We ran r2SCAN meta-GGA on a (001)-oriented orthorhombic Gd1 Pt1 Zn2 surface (Cmcm) and found that its work function is 4.06 eV.
When cubic In31 Nb1 Sb32 (P-43m) is calculated with r2SCAN+rVV10, the density is 5.66 g/cm³, the energy above competing phases is 34 meV/atom, the cohesive energy is 2.96 eV/atom and the states at Fermi level is 0.00 per eV per atom.
When Dion–Jacobson layered perovskite CsBa2Ta3O10 is calculated with r2SCAN meta-GGA, the volume is 15.6 Å³ per atom.
We ran r2SCAN+U on a (010)-oriented triclinic Fe1 Mo1 O7 V1 surface (P-1) (on: anion) and found that its adsorption energy of H on an anion is -0.56 eV.
When a (110)-oriented tetragonal Al1 Au1 Ni2 surface (P4/mmm) (without spin polarization) is calculated with r2SCAN meta-GGA, the work function is 4.30 eV.
We ran r2SCANh on cubic Ge15 O48 Sr16 Zr1 (Fm-3m) and found that its volume is 11.1 Å³ per atom.
When KNbO3 (Amm2) is calculated with a search for hops corrected in HSE06 (with a learned potential, which alone relaxed some or all structures) (remark: here with no correction for the supercell's size), the migration barrier for O by vacancies along the easiest path, by HSE06 is 0.50 eV.
We ran r2SCAN meta-GGA on rhombohedral Hf5 N8 Sc3 (R-3m) and found that its formation energy is -2.08 eV per atom.
We ran r2SCAN meta-GGA on a (211)-oriented cubic Pb1 Pt1 S1 surface (P2_13) (remark: may be polar) and found that its surface energy is 0.71 J/m².
When monoclinic Lu3 N8 Zr4 (C2/m) is calculated with r2SCAN meta-GGA, the formation energy is -1.86 eV per atom.
When tetragonal Cu1 Ga2 Zr1 (P4/mmm) is calculated with RPA on RPBE's orbitals, for r2SCAN's lowest face, the surface energy by the RPA is 1.87 J/m².
When ZrSnO4 (P2/c) is calculated with G0W0 from r2SCAN (with r2SCAN's spin-orbit coupling added), the calculated least direct gap by G0W0 with spin-orbit coupling is 5.80 eV and the calculated excess of the least direct gap over the band gap by G0W0 with spin-orbit coupling is 0.09 eV.
We ran r2SCAN meta-GGA on orthorhombic Ca2 Pt3 Sn5 (Pnma) and found that its density is 9.49 g/cm³, its energy above competing phases is -35 meV/atom, its cohesive energy is 4.52 eV/atom and its states at Fermi level is 0.26 per eV per atom.
We ran HSE06 hybrid DFT on triclinic Bi16 O40 S7 Sn1 (P1) and found that its calculated band gap is 3.74 eV.
When hexagonal Cl2 Hg1 K1 N1 O3 (P6_3/mmc) is calculated with r2SCAN+rVV10, the mean electron effective mass is 2.01 electron masses.
When a (122)-oriented orthorhombic Cd4 Se3 Te1 surface (Pmm2) is calculated with r2SCAN meta-GGA, the surface energy is 0.33 J/m².